DFT results

formula & symmetry & system & method & work function Φ [eV] \\
\hline
tetragonal CrNi2(001) slab & I4/mmm & 10.7 Å film & DFT-PBEsol & 4.6 \\